Relaxed structures from a DFT study of these cases:
- Al on In's site with added F near the interface of amorphous HfO2 on amorphous In2O3
- Al on In's site near the interface of amorphous HfO2 on amorphous In2O3

They can include metastable forms and reference structures, such as a clean host or a free molecule. Learned potentials proposed many of the starting structures, and made any amorphous part.

A periodic cell (AlFHf40In51O158, charge -1), relaxed in r2SCAN:
251
Lattice="11 0 0 0 11 0 0 0 26.2338" pbc="T T T"
O 10.883 9.487 0.028
Hf 7.716 8.149 0.219
Hf 5.553 5.499 0.328
O 9.523 7.153 0.271
O 5.845 9.473 0.259
O 0.002 4.564 0.393
In 9.851 0.24 0.622
O 1.072 0.82 0.581
In 1.803 5.701 0.566
O 3.877 6.476 0.556
O 7.74 0.865 0.743
O 2.723 3.676 1.002
O 2.802 9.653 1.137
In 5.736 0.341 1.398
In 0.763 2.912 1.437
In 4.354 8.299 1.478
O 3.777 1.259 1.603
O 6.481 7.201 1.662
O 8.651 9.318 1.7
O 9.907 1.973 1.901
In 10.697 8.312 1.923
In 7.928 2.842 2.041
O 5.56 4.607 2.1
O 1.475 7.218 2.097
In 2.123 0.127 2.473
O 6.09 2.014 2.65
In 4.179 3.057 2.711
O 0.991 4.713 2.897
O 8.261 4.708 2.993
O 0.192 10.162 3.088
O 5.623 10.138 3.218
O 1.361 1.923 3.299
O 4.233 7.492 3.446
In 7.481 9.139 3.377
In 6.517 5.899 3.45
In 10.145 5.313 3.646
In 2.336 6.413 3.8
O 10.014 7.439 3.779
In 10.275 1.383 3.927
O 8.226 1.943 4.088
O 3.47 4.486 4.188
O 7.158 7.521 4.534
O 2.655 10.515 4.525
In 6.301 0.906 4.587
O 4.313 1.963 4.658
In 1.548 3.57 4.677
O 10.403 3.378 4.763
In 4.208 9.008 4.93
O 7.857 10.395 4.984
In 0.768 9.55 5.068
O 2.222 8 5.318
O 6.385 4.946 5.394
In 8.265 3.507 5.518
O 1.198 5.554 5.545
O 10.672 0.416 5.709
O 9.174 5.431 5.667
In 8.958 7.467 5.715
In 4.752 3.675 5.839
In 3.172 0.823 6.169
O 6.638 2.337 6.231
O 5.057 10.649 6.196
O 1.781 2.468 6.421
O 10.348 8.857 6.505
O 4.602 7.895 6.736
In 8.957 10.502 6.713
In 10.682 4.846 7.027
In 2.574 6.648 7
In 6.012 6.308 7.09
O 4.165 5.182 7.23
O 7.528 7.868 7.201
O 9.53 3.011 7.379
O 4.155 2.325 7.493
In 0.299 1.52 7.55
O 1.859 10.816 7.643
In 5.955 1.355 7.917
In 5.68 9.287 8.014
O 1.522 4.919 8.081
O 7.366 10.753 8.128
O 10.023 6.455 8.232
O 10.102 0.057 8.436
In 2.913 3.543 8.639
O 7.234 5.163 8.577
O 1.685 7.594 8.598
In 0.373 9.193 8.638
O 4.677 10.953 9.04
In 8.229 7.16 9.104
In 8.55 3.404 9.294
O 6.026 7.694 9.314
O 1.457 2.082 9.367
O 6.564 2.426 9.614
In 2.619 0.256 9.672
In 0.615 5.954 9.668
O 9.507 8.833 9.674
O 10.323 4.263 9.816
In 8.58 10.783 10.023
O 4.022 4.301 10.173
In 5.992 4.657 10.206
O 1.382 9.832 10.492
O 9.235 1.806 10.642
In 5.535 0.729 10.909
O 6.619 9.886 10.881
F 4.084 8.398 11
In 0.265 2.879 11.067
O 7.819 7.395 11.231
Al 5.913 8.058 11.161
O 3.577 1.204 11.317
O 1.581 4.621 11.291
O 0.381 7.165 11.292
O 7.715 4.357 11.377
O 5.54 6.203 11.629
In 9.7 8.287 11.798
In 3.588 5.339 12.015
In 2.026 8.475 11.998
O 9.046 10.285 12.047
In 8.236 2.627 12.439
O 6.763 1.122 12.465
O 0.915 1.586 12.728
O 10.243 3.775 12.847
In 7.641 5.987 12.777
In 0.378 5.605 12.924
In 3.012 2.272 13.044
O 5.939 8.483 13.044
O 4.477 3.73 13.099
O 2.336 6.618 13.067
In 7.19 10.184 13.209
O 0.238 9.026 13.285
O 9.557 6.838 13.384
In 10.442 10.947 13.425
O 3.278 9.259 13.49
O 9.29 1.606 13.998
O 1.683 3.922 14.1
O 7.159 3.367 14.17
O 4.385 6.048 14.4
Hf 0.13 2.718 14.533
O 3.679 1.084 14.614
Hf 4.574 8.114 14.637
O 8.779 9.366 14.628
O 6.964 5.878 14.689
In 2.279 10.484 14.798
Hf 5.436 4.313 14.855
O 0.577 6.258 15.045
O 6.903 0.35 15.137
Hf 10.458 7.976 15.141
O 0.536 0.607 15.151
Hf 2.494 5.592 15.389
Hf 7.963 2.204 15.629
O 9.672 3.651 15.614
O 6.221 8.43 15.744
O 1.208 8.871 15.66
O 3.599 3.885 15.894
O 3.875 9.804 16.093
Hf 4.944 0.646 16.198
O 3.312 7.281 16.222
O 5.939 2.596 16.339
O 9.185 6.588 16.327
Hf 7.132 6.834 16.496
Hf 8.096 10.066 16.459
O 9.173 0.813 16.583
O 0.912 2.557 16.569
O 5.72 5.341 16.776
O 10.022 9.293 16.871
Hf 9.434 4.774 17.24
O 1.877 5.152 17.345
Hf 2.284 8.59 17.332
Hf 0.133 0.867 17.369
O 8.099 3.253 17.479
O 6.272 10.728 17.476
O 3.684 1.197 17.637
Hf 2.601 3.224 17.603
O 7.796 8.399 17.772
O 1.505 10.469 17.845
Hf 6.295 3.975 18.046
O 0.697 7.541 18.127
O 7.683 5.616 18.292
O 4.421 3.474 18.56
O 10.667 4.502 18.742
Hf 9.941 8.642 18.805
O 8.515 10.391 18.816
O 1.512 1.732 18.927
O 10.095 1.6 19.029
Hf 6.599 9.689 19.115
O 3.166 9.077 19.174
Hf 2.935 0.196 19.342
Hf 1.252 5.875 19.324
O 5.846 7.854 19.372
O 2.149 3.94 19.632
O 3.188 6.298 19.608
O 9.069 7.228 19.911
O 4.97 10.72 19.916
Hf 0.257 2.974 20.114
O 6.147 4.478 20.124
Hf 7.158 6.42 20.222
O 10.525 9.924 20.25
Hf 8.972 0.612 20.414
Hf 4.093 3.69 20.518
Hf 4.045 7.73 20.507
O 7.219 1.808 20.581
O 0.529 7.443 20.645
O 3.686 1.72 20.772
O 7.203 10.25 21.058
O 0.296 4.935 21.177
O 1.947 10.771 21.205
O 9.6 2.506 21.335
O 8.448 5.148 21.297
Hf 5.634 0.784 21.525
O 5.489 6.691 21.524
Hf 0.865 9.119 21.728
Hf 7.46 3.498 21.823
Hf 9.924 6.545 21.827
O 1.112 2.491 21.979
O 3.209 4.73 21.998
O 7.817 7.603 22.005
O 2.804 8.088 22.056
O 5.386 2.852 22.16
O 9.337 0.134 22.369
O 10.029 8.538 22.643
O 4.275 10.944 22.737
Hf 2.48 1.071 22.815
Hf 8.06 9.567 22.88
Hf 1.327 4.459 23.01
O 6.475 4.789 23.201
O 0.666 6.472 23.209
Hf 10.243 1.798 23.273
Hf 6.501 6.808 23.384
O 6.803 0.318 23.526
O 8.215 2.769 23.506
Hf 4.456 4.392 23.619
O 6.173 8.836 23.645
O 0.82 0.611 23.805
O 3.014 2.817 23.825
O 1.168 9.047 23.829
O 9.226 6.289 23.899
O 10.759 3.667 23.992
O 4.579 6.429 23.997
Hf 2.64 7.313 24.006
O 2.502 5.231 24.515
Hf 5.041 10.306 24.539
Hf 10.483 7.877 24.686
O 8.591 9.019 24.808
O 3.142 0.419 24.878
O 3.543 8.911 24.913
O 9.379 1.123 25.016
Hf 7.45 1.762 25.097
In 9.407 4.75 25.327
O 6.898 6.556 25.436
O 4.983 3.887 25.519
O 5.496 1.131 25.59
O 1.294 7.386 25.611
Hf 1.805 10.065 25.582
In 3.547 2.235 25.885
O 7.858 3.58 26.181

A periodic cell (AlFHf40In51O158, charge +1), relaxed in r2SCAN:
251
Lattice="11 0 0 0 11 0 0 0 26.2338" pbc="T T T"
O 10.903 9.505 0.022
Hf 5.363 5.497 0.165
O 5.848 9.5 0.248
O 9.527 7.212 0.311
Hf 7.739 8.215 0.252
O 10.965 4.585 0.37
O 1.105 0.854 0.541
In 9.825 0.236 0.614
O 3.785 6.557 0.639
O 7.727 0.895 0.732
In 1.702 5.765 0.761
O 2.725 3.723 0.973
O 2.81 9.695 1.136
In 0.767 2.916 1.343
In 5.749 0.382 1.388
In 4.388 8.377 1.504
O 3.8 1.308 1.582
O 8.672 9.448 1.7
O 9.922 1.999 1.839
O 6.593 7.513 1.902
In 7.952 2.869 1.984
O 5.572 4.726 1.981
In 10.647 8.432 1.958
O 1.393 7.349 2.222
In 2.15 0.19 2.448
O 6.111 2.096 2.621
In 4.216 3.138 2.64
O 0.985 4.821 2.832
O 8.282 4.713 3
O 0.203 10.266 3.11
O 1.371 2.004 3.247
O 5.641 10.202 3.22
In 6.57 5.938 3.377
In 7.439 9.046 3.369
O 4.224 7.586 3.479
In 10.143 5.428 3.608
O 9.764 7.533 3.721
In 2.38 6.524 3.842
In 10.317 1.442 3.862
O 8.279 1.95 4.047
O 3.488 4.56 4.111
In 6.354 0.941 4.539
O 2.683 10.612 4.507
O 4.342 2.025 4.602
In 1.572 3.654 4.592
O 10.423 3.48 4.735
O 7.004 7.507 4.741
In 4.231 9.104 4.935
O 7.867 10.345 4.966
In 0.82 9.681 5.079
O 6.422 4.914 5.272
In 8.299 3.581 5.427
O 2.263 8.117 5.386
O 1.243 5.645 5.505
O 10.725 0.549 5.687
O 9.171 5.55 5.659
In 8.926 7.597 5.746
In 4.762 3.732 5.757
In 3.229 0.937 6.123
O 5.091 10.716 6.14
O 6.718 2.366 6.168
O 1.854 2.624 6.39
O 10.356 8.969 6.47
In 8.996 10.667 6.643
In 6.091 6.415 6.786
In 10.76 4.963 6.933
O 4.656 8.013 6.851
In 2.632 6.767 7.037
O 4.209 5.301 7.089
O 7.48 8.063 7.347
O 4.231 2.425 7.44
O 9.65 3.165 7.42
In 0.347 1.677 7.494
O 1.915 10.949 7.595
In 6.061 1.552 7.943
In 5.794 9.497 7.871
O 1.571 5.064 8.1
O 7.451 10.92 8.107
O 10.129 6.523 8.181
O 10.171 0.185 8.364
In 2.969 3.654 8.537
O 7.139 5.503 8.484
In 0.429 9.348 8.54
O 1.726 7.748 8.616
O 4.747 0.136 8.984
In 8.376 7.22 9.066
O 1.477 2.24 9.323
In 8.735 3.508 9.357
O 6.787 2.684 9.474
In 2.632 0.424 9.606
O 9.649 8.927 9.647
In 0.682 6.114 9.669
O 6.17 8.649 9.93
O 10.419 4.441 10.026
In 8.752 10.869 9.973
O 4.081 4.348 10.096
In 6.069 4.672 10.086
O 1.327 10.048 10.433
O 6.784 9.814 10.638
O 9.365 1.834 10.667
In 5.358 0.521 10.987
In 0.353 2.909 11.106
O 8.28 7.117 11.082
F 4.223 9.667 11.247
O 3.523 1.384 11.276
O 3.497 7.315 11.29
O 7.731 4.296 11.364
O 0.552 7.144 11.447
Al 5.16 7.99 11.43
O 1.67 4.653 11.561
O 5.733 6.225 11.553
In 9.809 8.285 11.778
In 2.043 8.673 11.826
In 3.66 5.341 11.955
O 9.011 10.235 12.036
O 6.835 0.911 12.277
In 8.205 2.57 12.417
O 0.913 1.575 12.742
In 7.632 6.003 12.671
O 10.207 3.685 12.891
In 0.198 5.514 12.916
O 5.814 8.529 13.042
In 2.975 2.294 13.105
O 4.493 3.697 13.074
O 0.273 9.086 13.282
In 7.234 10.082 13.306
In 10.469 10.991 13.311
O 9.534 6.854 13.443
O 3.113 8.973 13.603
O 9.237 1.544 13.993
O 7.117 3.286 14.147
O 1.632 3.85 14.225
O 4.008 6.042 14.164
O 6.779 5.892 14.545
O 3.657 0.954 14.56
Hf 0.089 2.639 14.598
O 0.796 6.372 14.742
O 8.761 9.274 14.664
Hf 5.418 4.252 14.803
Hf 4.497 8.04 14.753
In 2.226 10.382 14.827
O 6.883 0.291 15.116
O 0.496 0.527 15.144
Hf 10.451 7.977 15.12
Hf 2.449 5.461 15.52
Hf 7.936 2.148 15.638
O 9.635 3.6 15.65
O 6.239 8.382 15.722
O 1.207 8.778 15.742
O 3.606 3.8 15.91
O 3.867 9.712 16.094
Hf 4.914 0.585 16.19
O 5.906 2.55 16.295
O 9.241 6.49 16.272
O 3.362 7.149 16.335
Hf 7.177 6.782 16.421
Hf 8.074 10.014 16.491
O 9.141 0.765 16.585
O 0.866 2.447 16.61
O 5.721 5.321 16.685
O 10.02 9.272 16.89
Hf 9.39 4.696 17.307
Hf 0.102 0.74 17.389
O 1.775 5.037 17.373
Hf 2.277 8.482 17.412
O 8.041 3.183 17.504
O 6.245 10.664 17.459
O 3.644 1.133 17.61
Hf 2.569 3.086 17.643
O 7.774 8.313 17.752
O 1.519 10.37 17.876
Hf 6.247 3.958 18.009
O 7.653 5.583 18.248
O 0.674 7.451 18.17
O 4.401 3.412 18.544
O 10.623 4.422 18.791
Hf 9.92 8.572 18.819
O 8.479 10.315 18.805
O 1.498 1.631 18.944
O 10.082 1.51 19.025
Hf 6.559 9.624 19.119
O 3.169 8.987 19.242
Hf 2.921 0.104 19.378
Hf 1.22 5.789 19.393
O 5.825 7.795 19.439
O 2.13 3.847 19.63
O 3.164 6.221 19.61
O 9.062 7.144 19.905
O 4.966 10.7 19.882
Hf 0.241 2.883 20.126
O 6.129 4.444 20.089
Hf 7.138 6.365 20.247
O 10.506 9.842 20.251
Hf 8.939 0.549 20.408
Hf 4.085 3.622 20.509
O 7.205 1.748 20.572
Hf 4.032 7.61 20.581
O 0.524 7.365 20.703
O 3.66 1.656 20.784
O 7.181 10.187 21.046
O 0.298 4.872 21.192
O 1.936 10.689 21.21
O 9.58 2.44 21.32
O 8.434 5.091 21.306
Hf 5.625 0.728 21.522
O 5.492 6.605 21.617
Hf 7.46 3.433 21.815
Hf 0.851 9.05 21.761
Hf 9.893 6.497 21.859
O 1.087 2.414 21.983
O 3.202 4.682 21.959
O 7.815 7.553 21.993
O 5.379 2.812 22.133
O 2.785 7.968 22.12
O 9.326 0.072 22.349
O 10.016 8.486 22.666
O 4.265 10.859 22.709
Hf 2.483 1.014 22.807
Hf 8.045 9.518 22.879
Hf 1.315 4.402 23.024
O 6.5 4.715 23.236
Hf 10.241 1.72 23.261
O 0.532 6.371 23.303
O 6.784 0.264 23.485
O 8.226 2.708 23.48
Hf 6.62 6.721 23.471
Hf 4.45 4.352 23.568
O 6.194 8.755 23.675
O 0.822 0.522 23.796
O 2.984 2.783 23.795
O 9.043 6.274 23.922
O 1.168 8.96 23.858
O 10.752 3.589 23.994
Hf 2.653 7.264 24.094
O 4.678 6.332 24.192
O 2.539 5.201 24.443
Hf 5.052 10.262 24.529
Hf 10.47 7.845 24.725
O 3.154 0.391 24.841
O 8.601 9.025 24.815
O 3.551 8.879 24.941
O 9.361 1.057 24.991
Hf 7.435 1.731 25.076
In 9.393 4.683 25.27
O 4.951 3.803 25.469
O 5.491 1.097 25.554
O 6.869 6.577 25.6
Hf 1.807 10.065 25.57
O 1.281 7.327 25.654
In 3.512 2.207 25.859
O 7.87 3.53 26.128

A periodic cell (AlFHf40In51O158, net moment 1 μB), relaxed in r2SCAN:
251
Lattice="11 0 0 0 11 0 0 0 26.2338" pbc="T T T"
O 10.887 9.506 0.048
O 9.531 7.146 0.216
Hf 7.711 8.212 0.191
O 5.911 9.495 0.192
Hf 5.552 5.53 0.331
O 0.049 4.597 0.392
In 9.877 0.284 0.588
O 1.095 0.816 0.595
In 1.829 5.752 0.571
O 3.904 6.537 0.6
O 7.767 0.893 0.728
O 2.745 3.706 1.015
O 2.845 9.631 1.189
In 5.766 0.337 1.378
In 0.792 2.948 1.452
O 3.795 1.263 1.601
In 4.453 8.344 1.584
O 6.517 7.249 1.724
O 8.646 9.285 1.71
O 9.932 2.005 1.884
In 7.937 2.825 2.047
In 10.657 8.316 1.958
O 5.58 4.57 2.075
O 1.412 7.203 2.138
In 2.143 0.127 2.497
O 6.117 1.955 2.689
In 4.201 3.031 2.737
O 8.292 4.721 2.893
O 0.984 4.693 2.952
O 5.541 9.943 3.033
O 0.19 10.157 3.105
O 1.371 1.92 3.306
In 7.399 8.96 3.329
In 6.545 5.798 3.449
O 4.21 7.379 3.488
In 10.12 5.268 3.69
In 2.319 6.356 3.808
O 9.887 7.396 3.777
In 10.293 1.38 3.893
O 8.261 1.935 4.109
O 3.495 4.417 4.221
O 2.642 10.482 4.516
In 6.329 0.832 4.608
O 7.034 7.414 4.631
O 4.33 1.874 4.655
In 1.574 3.535 4.713
O 10.415 3.364 4.823
In 4.146 8.907 4.916
O 7.851 10.297 4.858
In 0.774 9.564 5.092
O 2.192 7.966 5.344
O 6.417 4.779 5.375
O 1.212 5.53 5.58
O 10.665 0.436 5.692
In 8.285 3.376 5.666
O 9.112 5.399 5.725
In 8.911 7.458 5.72
In 4.812 3.507 5.9
O 5.072 10.469 6.026
In 3.248 0.743 6.17
O 6.658 2.133 6.277
O 1.874 2.47 6.469
O 10.299 8.863 6.484
In 8.924 10.551 6.609
O 4.572 7.792 6.809
In 6.009 6.248 6.879
In 10.71 4.889 7.02
In 2.582 6.611 7.033
O 4.143 5.064 7.208
O 7.465 7.955 7.212
In 0.33 1.516 7.525
O 4.213 2.162 7.546
O 9.671 3.036 7.467
O 1.831 10.775 7.531
In 5.777 9.282 7.812
O 7.41 10.746 8.035
O 1.513 4.934 8.154
O 10.03 6.497 8.237
In 6.021 1.339 8.256
O 10.091 0.047 8.365
In 2.917 3.488 8.536
O 1.658 7.629 8.595
In 0.278 9.173 8.566
O 6.874 5.759 8.706
O 6.83 3.094 8.843
O 4.656 10.764 8.89
In 8.261 7.256 9.083
O 1.451 2.079 9.37
In 8.74 3.335 9.435
In 2.575 0.179 9.521
In 0.628 6.043 9.702
O 6.365 8.627 9.81
O 9.455 8.852 9.777
O 10.32 4.401 10.02
In 8.695 10.836 9.988
In 5.939 4.515 10.102
O 4.002 3.865 10.244
O 1.069 10.019 10.381
O 6.837 0.774 10.5
F 3.612 8.899 10.611
O 9.407 1.759 10.773
In 5.232 10.349 10.971
In 0.343 2.961 11.128
Al 6.231 7.546 11.201
O 3.609 0.647 11.251
O 1.583 4.787 11.332
O 5.256 6.132 11.288
O 7.918 6.944 11.349
O 0.336 7.252 11.343
O 7.593 3.965 11.365
In 9.575 8.248 11.889
In 1.853 8.754 11.852
In 3.534 5.184 11.971
In 7.717 2.015 12.234
O 8.657 10.158 12.17
O 5.674 8.706 12.43
O 6.18 0.544 12.666
O 1.178 1.924 12.764
In 3.347 1.936 12.766
O 2.667 6.995 12.8
O 10.243 4.098 12.935
In 8.37 5.226 12.926
O 4.497 3.59 13.012
In 0.574 5.824 13.002
O 0.128 9.121 13.299
O 3.148 9.48 13.416
O 9.65 6.879 13.518
In 7.012 9.829 13.668
In 10.122 10.867 13.66
O 9.259 1.706 13.843
O 7.098 3.117 13.99
Hf 4.213 7.885 14.094
O 1.625 4.253 14.199
O 4.278 5.834 14.241
Hf 0.207 2.863 14.458
O 7.026 5.636 14.473
O 3.805 1.131 14.627
Hf 5.437 4.194 14.751
O 8.804 9.416 14.805
In 2.287 10.659 14.841
O 6.061 8.249 14.918
O 0.509 0.736 15.097
O 0.756 6.481 15.104
O 6.967 0.352 15.248
Hf 10.494 8.019 15.246
Hf 2.557 5.549 15.529
Hf 8.029 2.286 15.603
O 9.65 3.723 15.594
O 1.166 9.103 15.721
O 3.627 3.824 15.92
O 3.324 7.463 15.918
O 9.097 6.632 16.224
Hf 7.036 6.92 16.153
Hf 4.972 0.746 16.297
O 5.995 2.713 16.284
O 3.8 10.047 16.338
O 0.976 2.682 16.521
O 9.288 0.934 16.571
O 5.695 5.457 16.613
Hf 8.198 10.208 16.673
O 9.94 9.123 17.033
Hf 9.382 4.882 17.241
O 7.158 8.582 17.341
Hf 2.411 8.737 17.26
Hf 0.204 1.028 17.384
O 2.029 5.241 17.437
O 8.088 3.347 17.477
O 6.384 0.087 17.631
O 3.691 1.339 17.715
Hf 2.653 3.237 17.666
Hf 6.292 4.144 17.977
O 1.408 10.495 17.977
O 0.871 7.578 18.109
O 7.637 5.76 18.206
O 4.455 3.639 18.559
O 10.699 4.613 18.687
O 8.561 10.268 18.84
O 1.507 1.819 18.926
O 10.089 1.673 19.011
Hf 10.294 8.721 19.001
Hf 6.547 9.773 19.113
O 3.208 9.115 19.164
Hf 1.329 5.947 19.338
Hf 2.939 0.246 19.391
O 5.865 7.947 19.458
O 2.166 3.995 19.661
O 3.26 6.323 19.701
O 9.071 7.399 19.805
O 4.95 10.765 19.959
Hf 0.247 3.082 20.11
O 6.204 4.571 20.09
Hf 7.185 6.509 20.189
Hf 8.967 0.667 20.411
O 10.591 10.124 20.395
Hf 4.13 3.803 20.529
O 7.228 1.878 20.584
O 0.512 7.639 20.599
Hf 4.08 7.802 20.563
O 3.711 1.818 20.752
O 7.213 10.326 21.033
O 0.316 5.068 21.146
O 2.021 10.841 21.218
O 9.6 2.597 21.306
O 8.491 5.25 21.256
Hf 5.648 0.874 21.54
O 5.52 6.724 21.546
Hf 7.489 3.587 21.792
Hf 9.92 6.663 21.836
Hf 0.917 9.248 21.839
O 1.117 2.608 21.964
O 3.217 4.795 22.021
O 7.856 7.678 21.975
O 5.402 2.95 22.14
O 2.81 8.165 22.088
O 9.273 0.255 22.371
O 4.279 0.044 22.749
O 10.046 8.646 22.669
Hf 2.489 1.171 22.831
Hf 8.057 9.651 22.877
Hf 1.322 4.554 23.009
O 6.513 4.846 23.201
O 0.663 6.573 23.196
Hf 10.235 1.901 23.254
Hf 6.555 6.855 23.382
O 6.795 0.376 23.512
O 8.199 2.809 23.47
Hf 4.481 4.454 23.621
O 6.182 8.889 23.604
O 0.789 0.661 23.685
O 3.035 2.88 23.847
O 9.209 6.369 23.866
O 1.2 9.115 23.886
O 10.739 3.776 23.974
O 4.618 6.479 24.02
Hf 2.678 7.371 24.037
O 2.505 5.3 24.519
Hf 5.054 10.356 24.528
Hf 10.497 7.948 24.7
O 8.601 9.088 24.807
O 3.111 0.453 24.892
O 3.585 8.955 24.927
O 9.401 1.21 25.007
Hf 7.468 1.836 25.092
In 9.417 4.877 25.387
O 4.997 3.931 25.514
O 6.904 6.596 25.456
O 5.508 1.174 25.591
O 1.329 7.449 25.627
Hf 1.855 10.058 25.675
In 3.567 2.267 25.897
O 7.88 3.624 26.171

A periodic cell (AlFHf40In51O158, net moment 1 μB), relaxed in r2SCAN:
251
Lattice="11 0 0 0 11 0 0 0 26.2338" pbc="T T T"
O 10.904 9.521 0.038
Hf 7.716 8.22 0.221
O 5.908 9.521 0.199
Hf 5.494 5.582 0.304
O 9.536 7.191 0.267
O 0.01 4.595 0.397
In 9.863 0.278 0.621
O 1.087 0.847 0.583
O 3.851 6.586 0.622
O 7.765 0.905 0.731
In 1.784 5.757 0.684
O 2.732 3.719 1.001
O 2.854 9.682 1.17
In 5.768 0.374 1.375
In 0.777 2.932 1.412
O 3.802 1.298 1.592
In 4.444 8.388 1.612
O 6.478 7.314 1.726
O 8.663 9.357 1.707
O 9.909 2.019 1.91
In 7.933 2.899 2.041
In 10.676 8.361 1.961
O 5.569 4.652 2.063
O 1.461 7.299 2.177
In 2.149 0.155 2.496
O 6.125 2.017 2.67
In 4.218 3.086 2.693
O 1.003 4.777 2.89
O 8.245 4.788 2.932
O 5.571 10.041 3.077
O 0.209 10.192 3.088
O 1.365 1.956 3.282
In 7.447 9.093 3.352
In 6.479 5.928 3.474
O 4.259 7.446 3.546
In 10.118 5.348 3.62
In 2.346 6.441 3.846
O 9.948 7.471 3.8
In 10.278 1.475 3.934
O 8.238 2.043 4.151
O 3.506 4.476 4.179
O 2.663 10.503 4.515
In 6.315 0.931 4.622
O 4.333 1.942 4.644
In 1.593 3.586 4.649
O 7.1 7.548 4.618
O 10.452 3.464 4.783
O 7.836 10.418 4.912
In 4.207 8.967 5.013
In 0.768 9.567 5.064
O 6.363 4.931 5.395
O 2.229 8.027 5.401
In 8.203 3.554 5.622
O 1.29 5.568 5.567
O 10.682 0.444 5.673
O 9.154 5.452 5.654
In 4.756 3.629 5.849
In 8.89 7.479 5.774
In 3.205 0.802 6.143
O 5.081 10.587 6.134
O 6.618 2.304 6.316
O 1.82 2.481 6.403
O 10.285 8.892 6.479
In 8.948 10.604 6.631
In 10.74 4.829 6.91
O 4.614 7.864 6.889
In 2.595 6.658 7.069
O 4.135 5.112 7.246
In 5.993 6.216 7.175
O 9.672 2.961 7.346
O 7.455 7.828 7.362
In 0.339 1.486 7.521
O 4.145 2.268 7.508
O 1.842 10.806 7.558
In 5.8 9.275 8
In 5.911 1.362 8.097
O 1.497 4.901 8.108
O 10.106 6.462 8.128
O 7.401 10.839 8.066
O 7.479 4.925 8.296
O 10.092 0.01 8.4
In 2.895 3.514 8.596
In 0.24 9.11 8.581
O 1.67 7.606 8.657
O 4.625 10.861 8.997
In 8.308 6.887 9.107
In 8.633 3.267 9.177
O 1.423 2.09 9.38
O 5.978 6.671 9.461
In 2.518 0.193 9.57
O 6.719 2.503 9.571
In 0.588 5.95 9.654
O 9.426 8.7 9.682
O 10.181 4.357 9.938
In 8.559 10.666 9.946
In 6.067 4.574 9.965
O 6.546 9.177 10.031
O 4.09 4.161 10.146
O 1.077 9.944 10.425
O 9.24 1.697 10.662
F 3.698 8.809 10.658
Al 6.181 7.629 11.028
In 0.167 2.938 11.079
In 5.111 10.457 11.103
O 1.55 4.626 11.26
O 7.896 6.98 11.3
O 0.31 7.148 11.299
O 3.475 0.732 11.359
O 7.525 4.162 11.413
In 9.591 8.212 11.815
In 1.856 8.599 11.841
In 3.519 5.145 11.913
O 5.106 6.55 12.02
O 6.558 0.558 12.116
O 8.908 10.183 12.052
In 7.763 2.218 12.175
O 5.841 8.852 12.462
O 0.903 1.728 12.695
In 3.099 1.992 12.919
O 10.162 4.044 12.902
In 8.295 5.331 12.936
O 2.493 6.778 12.858
O 4.396 3.561 13.025
In 0.531 5.706 12.951
In 10.497 0.027 13.255
O 0.18 9.076 13.302
O 3.231 9.312 13.324
O 9.631 6.871 13.463
In 7.204 10.055 13.476
Hf 4.453 7.684 13.689
O 9.279 1.631 13.841
O 7.039 3.043 13.997
O 1.602 4.052 14.124
O 4.228 5.763 14.429
Hf 0.099 2.786 14.509
O 6.988 5.56 14.523
O 3.803 0.995 14.597
Hf 5.381 4.122 14.786
O 8.686 9.235 14.769
In 2.386 10.415 14.823
O 5.895 8.102 15.002
O 0.625 0.597 15.081
O 0.611 6.308 15.074
O 6.962 0.319 15.181
Hf 10.401 7.939 15.182
Hf 2.459 5.483 15.467
Hf 7.998 2.22 15.584
O 9.599 3.696 15.565
O 1.251 8.85 15.732
O 3.096 7.474 15.798
O 3.557 3.723 15.896
Hf 6.954 6.882 16.149
O 9.06 6.599 16.209
Hf 4.958 0.683 16.3
O 5.963 2.641 16.299
O 9.291 0.879 16.536
O 0.897 2.622 16.531
O 3.78 9.991 16.453
Hf 8.202 10.132 16.579
O 5.664 5.383 16.667
O 10.011 9.129 16.956
Hf 9.355 4.852 17.232
Hf 0.194 0.926 17.362
O 2.026 5.198 17.415
O 7.201 8.53 17.366
Hf 2.464 8.661 17.383
O 8.078 3.292 17.453
O 6.41 0.022 17.567
Hf 2.63 3.185 17.648
O 3.681 1.303 17.706
Hf 6.292 4.076 18.002
O 1.408 10.384 17.976
O 0.866 7.531 18.142
O 7.646 5.689 18.237
O 4.434 3.587 18.555
O 10.684 4.567 18.673
O 8.59 10.219 18.806
O 1.503 1.741 18.912
O 10.091 1.613 18.992
Hf 10.29 8.691 18.978
Hf 6.578 9.731 19.082
Hf 1.315 5.889 19.337
O 3.237 9.075 19.254
Hf 2.957 0.212 19.4
O 5.867 7.92 19.493
O 2.153 3.941 19.65
O 3.253 6.293 19.675
O 9.075 7.364 19.794
O 4.991 10.788 19.898
Hf 0.242 3.025 20.089
O 6.19 4.528 20.099
Hf 7.194 6.47 20.191
Hf 8.978 0.617 20.397
O 10.596 10.071 20.388
Hf 4.127 3.753 20.522
O 7.243 1.845 20.574
O 0.507 7.597 20.616
Hf 4.091 7.717 20.618
O 3.694 1.772 20.767
O 7.231 10.289 21.013
O 0.317 5.027 21.136
O 2.024 10.792 21.223
O 9.611 2.548 21.295
O 8.492 5.215 21.266
Hf 5.665 0.835 21.524
O 5.539 6.661 21.581
Hf 7.494 3.548 21.794
Hf 9.926 6.634 21.84
Hf 0.923 9.199 21.848
O 1.119 2.559 21.955
O 3.232 4.776 21.998
O 7.87 7.647 21.974
O 5.413 2.908 22.13
O 2.807 8.095 22.125
O 9.29 0.214 22.363
O 10.051 8.614 22.682
O 4.294 10.998 22.731
Hf 2.511 1.141 22.815
Hf 8.063 9.619 22.875
Hf 1.335 4.522 22.996
Hf 10.255 1.848 23.247
O 6.529 4.804 23.221
O 0.631 6.52 23.212
Hf 6.609 6.814 23.412
O 6.809 0.342 23.499
O 8.23 2.783 23.468
Hf 4.487 4.443 23.616
O 6.188 8.851 23.603
O 0.819 0.612 23.698
O 3.043 2.863 23.823
O 9.166 6.347 23.884
O 1.202 9.062 23.907
O 10.761 3.727 23.968
O 4.661 6.45 24.092
Hf 2.68 7.337 24.091
O 2.529 5.271 24.483
Hf 5.068 10.332 24.528
Hf 10.491 7.925 24.725
O 8.593 9.067 24.81
O 3.138 0.46 24.874
O 3.578 8.952 24.938
O 9.418 1.17 25.006
Hf 7.483 1.806 25.087
In 9.419 4.81 25.332
O 4.986 3.937 25.524
O 6.925 6.593 25.489
O 5.518 1.173 25.569
O 1.298 7.374 25.646
Hf 1.853 10.095 25.645
In 3.575 2.277 25.88
O 7.9 3.591 26.158
